Simulation summary

Dy$_2$CdTe$_4$ (space group Fd$\bar{3}$m, No. 227)
functional: r2SCAN+rVV10
cell volume per atom: 34.9 Å^3/atom

Mg$_3$ZnO$_4$ (space group Cm, No. 8), (11$\bar{1}$)-oriented surface
functional: DFT-r2SCAN
γ$_{surf}$: 1.40 J/m^2

HgAu$_2$SiSe$_3$S (space group Cm, No. 8)
functional: DFT-HSE06
calculated E$_g$ (direct): 1.20 eV

YGaN$_2$ (space group Pmc2$_1$, No. 26)
functional: DFT-HSE06
magnetic moment per atom: 0.00 μB/atom

CaIrSn (space group P4/nmm, No. 129), start: r²SCAN
functional: G0W0@r2SCAN
hot-electron lifetime at 2 eV (G0W0): 4.4 fs
λ$_{IMFP}$ of electrons at an energy of 2 eV (G0W0): 2.2 nm
hot-hole lifetime at 2 eV (G0W0): 7.1 fs
G0W0 hole inelastic mean free path at 2 eV: 1.91 nm
λ$_{IMFP}$ of electrons at an energy of 5 eV (G0W0): 0.5 nm

TaNiGe (space group Pnma, No. 62)
functional: r2SCAN+rVV10
formation energy from the elements: -0.47 eV/atom

Mg$_4$Ag$_3$ (space group I4/mmm, No. 139)
functional: DFT-r2SCAN
electrical resistivity due to phonon scattering at 300 K along the least resistive direction: 4.35 micro-ohm cm

Y$_2$SnSe (space group Cmcm, No. 63)
functional: the Boltzmann equation for a metal (on r2SCAN's electron-phonon coupling, with PBEsol's spin-orbit correction)
r2SCAN electron mean free path at 300 K, including any spin-orbit correction: 4.9 nm
electron-phonon resistivity ρ$_e$-ph at T = 300 K: 65.73 micro-ohm cm
r2SCAN square-wire resistivity ρ (w = 8 nm, T = 300 K, any SOC correction included): 63.6 micro-ohm cm
r2SCAN Drude scattering time τ of electrons at 300 K, including any SOC correction: 9.4 fs
resistivity along the most resistive direction divided by that along the least resistive (r²SCAN, any spin-orbit correction included): 2.14
minimum over directions of the phonon-limited resistivity ρ at 300 K (r2SCAN, with SOC correction if any): 45.77 micro-ohm cm

In$_3$Se$_4$ (space group R$\bar{3}$m, No. 166), compare: mixture
functional: LDA against the same mixture relaxed again
LDA decomposition energy (compound minus competing-phase mixture): -16 meV per atom

Sr$_3$Rh$_8$B$_6$ (space group Fmmm, No. 69)
functional: DFT-r2SCAN
formation energy from the elements: -0.63 eV/atom

CrB-type YGe (space group Cmcm, No. 63), (111)-oriented surface
functional: r2SCAN+rVV10
γ$_{surf}$: 1.19 J/m^2

La3MgN (space group Pm-3m), (211) surface
functional: DFT-r2SCAN
γ$_{surf}$: 0.89 J/m^2

Ba$_2$(O$_2$)F$_2$ (space group C2/m, No. 12)
functional: DFT-r2SCAN
magnetic moment per atom: 0.00 μB/atom

TiSn$_2$O$_4$ (space group Pbam, No. 55), treated as non-magnetic
functional: r2SCAN+rVV10
bulk modulus B: 68 GPa

CaSbO$_2$Cl (space group P2$_1$/m, No. 11)
functional: G0W0@r2SCAN
hole complexity factor (G0W0): 1.8
m$_h$* (G0W0, lightest direction): 1.03 m_e
maximum directional hole effective mass (G₀W₀): 2.54 m_e
assured hole complexity factor (G0W0): 1.8
assured m*$_{DOS}$,h (G₀W₀): 2.12 m_e

Na2Se2O7 (space group P-1)
functional: DFT-r2SCAN
largest principal value of the r2SCAN BTE lattice thermal conductivity tensor at 300 K: 1.16 W/(m K)

Zr$_2$ON$_2$ (space group C2/m, No. 12), (20$\bar{1}$)-oriented surface
functional: r2SCAN+rVV10
γ$_{surf}$: 1.45 J/m^2

ZrSnO$_4$ (space group P2/c, No. 13), temperature: 300
functional: DFT-r2SCAN
largest principal value of the r2SCAN BTE lattice thermal conductivity tensor at 300 K: 14.10 W/(m K)
κ$_L$ (avg., isotopically pure, 300 K, r2SCAN-BTE): 12.58 W/(m K)
Γ$_{4ph}$/Γ$_{total}$ of heat-carrying phonons at 300 K (r2SCAN, BTE): 2.6 %
κ-weighted median phonon MFP (r2SCAN, BTE, 300 K): 46.4 nm
BTE-calculated LTC along the a axis at 300 K using r2SCAN: 13.83 W/(m K)
lattice thermal cond. κ$_{latt}$ ∥ b (T = 300 K, r2SCAN, Boltzmann eq.): 10.00 W/(m K)

SrGd$_2$O$_4$ (space group Pnma, No. 62)
functional: Boltzmann equation in r2SCAN
remark: without scattering by spins
ratio of maximum to minimum directional lattice thermal conductivity at 300 K from the Boltzmann transport equation with the r2SCAN functional: 2.44
lattice thermal conductivity along the least conductive direction at 300 K (r2SCAN): 2.06 W/(m K)
κ$_l$,avg (300 K, phonon BTE, r2SCAN): 3.08 W/(m K)

cristobalite-type BPO$_4$ (space group I$\bar{4}$, No. 82)
functional: r2SCAN+rVV10
crystal density: 2.86 g/cc
E$_{hull}$ (compound itself excluded from the hull): -179 meV per atom
cohesion energy: 6.03 eV/atom
observed: density = 2.807 g/cm³ (tetragonal, X-ray density, hydrothermally grown)

Ag$_2$BeSiS$_4$ (space group I$\bar{4}$, No. 82)
functional: r2SCANh
formation energy from the elements: -0.69 eV/atom

Bi2CoFeO6 (space group P4mm)
functional: r2SCAN with the gap of HSE06, with independent particles
248 nm k value of the film: 0.77
refractive index n of the film at 248 nm: 2.72

CsScTe2 (space group R-3m)
functional: DFT-r2SCAN
BTE-calculated LTC along the a axis at 300 K using r2SCAN: 2.11 W/(m K)
lattice thermal cond. κ$_{latt}$ ∥ b (T = 300 K, r2SCAN, Boltzmann eq.): 2.11 W/(m K)
r2SCAN BTE lattice thermal conductivity along c at 300 K: 1.63 W/(m K)
κ-weighted median phonon MFP (r2SCAN, BTE, 300 K): 11.6 nm
κ$_L$ (avg., isotopically pure, 300 K, r2SCAN-BTE): 1.96 W/(m K)
Γ$_{4ph}$/Γ$_{total}$ of heat-carrying phonons at 300 K (r2SCAN, BTE): 10.2 %

Fe$_3$(P$_2$O$_7$)$_2$ (space group P2$_1$/c, No. 14)
functional: r2SCAN+U, with PBEsol+U's ε∞
highest optical phonon frequency for q → 0 including the nonanalytic term: 1245 cm^-1
Pekar factor 1/ε$_∞$ − 1/ε_0: 0.144

Y4PtGa3 (space group Imm2)
functional: isotropic Eliashberg theory in r2SCAN
T$_c$ (isotropic Migdal–Eliashberg): 0.1 K

cubic double perovskite Rb2NaBiF6
functional: DFT-r2SCAN
shear modulus: 19 GPa
elastic modulus (E): 50 GPa

Pd2SnAs (space group P21/c)
functional: r2SCAN, with independent particles
365 nm k value of the film: 2.53
refractive index n of the film at 365 nm: 2.06

Bi$_2$O$_2$S (space group I4/mmm, No. 139)
functional: DFT-r2SCAN
magnetic moment per atom: 0.00 μB/atom

NaLi$_2$Pb$_3$ (space group P6/mmm, No. 191), (11$\bar{2}$0)-oriented surface
functional: DFT-r2SCAN
γ$_{surf}$: 0.36 J/m^2

BaSrZr$_2$O$_6$ (space group I4mm, No. 107)
functional: DFT-HSE06
remark: without LO-TO splitting
highest optical phonon frequency at Γ: 835 cm^-1

Sc3Se2S2 (space group C2/m)
functional: r2SCAN+rVV10
magnetic moment per atom: 0.00 μB/atom

ThTa$_2$O$_7$ (space group C2/m, No. 12)
functional: G0W0@r2SCAN (with r2SCAN's spin-orbit coupling added)
calculated direct QP gap (G₀W₀+SOC): 4.57 eV
calculated E$_g$,dir − E$_g$ (G0W0+SOC): 0.00 eV